First-principles data

harmonic transition-state theory on r²SCAN+rVV10//rev-vdW-DF2 run on reaction SiHCl3* → SiHCl2* + Cl* on Si-terminated C54-TiSi2(111) precovered with 10.3 Cl per nm², cell cross-section 1.36 nm^2 (remark: the same calculation in rev-vdW-DF2 missed its lab check on clean surfaces' barriers; the layer has a lower arrangement that the search missed; the surface itself rearranges; counts from the reactant's rearranged layer; the top may be too high, as its layer is in a higher form than the reactant's; may include a further rebuilding of the surface) finished: log10 of the reactive uptake coefficient at 300 °C, excluding site blocking by the layer = -23.8
harmonic transition-state theory on rev-vdW-DF2 run on HCOOH* → CHOH* + O* on Ru(0001) with 5.9 × 10¹⁴ O atoms/cm² present beforehand, cell cross-section 1.02 nm^2 (remark: this method missed its lab check on clean surfaces' barriers; the barrier may be too high, as the path starts above the reactants' lowest state; any barrier to entering the layer is left out) finished: log10 of the reactive uptake coefficient at 300 °C, excluding site blocking by the layer = -6.4
harmonic transition-state theory on optB88-vdW//rev-vdW-DF2 run on the reaction Rh(MeCp)(chd)* → Rh(cyclo[C(CH2)CHCHCHCH])(chd)* + H* on Rh(111) precovered with 10.2 H per nm², 1.57 nm² cell, chd: 1,3-cyclohexadiene (remark: the same calculation in rev-vdW-DF2 missed its lab check on clean surfaces' barriers; any barrier to entering the layer is left out; may be too fast, as any rise to the separated fragments isn't counted) finished: log10 of the reactive uptake coefficient at 300 °C, excluding site blocking by the layer = 0.0
harmonic transition-state theory on r²SCAN+rVV10//rev-vdW-DF2 run on the reaction Mo(PhMe)2* → Mo(PhMe)* + PhMe* on Mo(110) precovered with 9.1 NH per nm², 1.75 nm² cell (remark: the same calculation in rev-vdW-DF2 missed its lab check on clean surfaces' barriers; the layer has a lower arrangement that the search missed; the path may rise further; any barrier to entering the layer is left out; only an estimate, as no saddle converged; may be too fast, as any rise to the separated fragments isn't counted) finished: log10 of the reactive uptake coefficient at 300 °C, excluding site blocking by the layer = -0.5
harmonic transition-state theory on r²SCAN+rVV10//rev-vdW-DF2 run on the reaction HI* → H* + I* on Ir(111) precovered with 2.5 Me-amd per nm², 1.61 nm² cell, Me-amd: N,N'-dimethylacetamidinate (remark: the same calculation in rev-vdW-DF2 missed its lab check on clean surfaces' barriers; any barrier to entering the layer is left out; the saddle is mainly another motion than the bond's breaking) finished: log10 of the reactive uptake coefficient at 300 °C, excluding site blocking by the layer = 0.0
harmonic transition-state theory on RPBE//rev-vdW-DF2 run on reaction Mo(CO)6* → Mo(CO)5* + CO* on Si-terminated tetragonal MoSi2(112) precovered with 6.1 Cl per nm², cell cross-section 1.65 nm^2 (remark: the surface itself rearranges; the search may have missed a lower arrangement of the layer; may include a further rebuilding of the surface; may be too fast, as any rise to the separated fragments isn't counted) finished: log10 of the reactive uptake coefficient at 300 °C, excluding site blocking by the layer = -21.1
harmonic transition-state theory on RPBE//rev-vdW-DF2 run on *SiH3N(CH3)2 decomposition to *N(CH3)2 + *SiH3 over the Si-terminated (10-12) facet of NbSi2 already covered by 5.2 I adatoms per nm², cell cross-section 1.53 nm^2 (remark: the layer rearranges into a higher form than its reference, and a lower one may exist; may be too fast, as any rise to the separated fragments isn't counted; further bonds break past the saddle) finished: log10 of the reactive uptake coefficient at 300 °C, excluding site blocking by the layer = -26.8